Within PET-OMAD-S (machine-learned potential), rhombohedral KNaSr2Br6 (R3, rhombohedral) is found to have a ΔE_f of -2.04 eV/atom.